Formula	Space group	System	Method	Density of states within about 0.2 eV of the Fermi energy [states/eV per atom]
Nb1 P2 Ti1(100) surface	Imm2, No. 44	8.3 Å film	DFT-PBE	0.924